Compound	Space group	Method	Density of states N(E) averaged over approximately E_F ± 0.2 eV [states/eV per atom]
tetragonal AgCu2AuSn2 intermetallic	I4mm, #107	DFT-PBE	0.338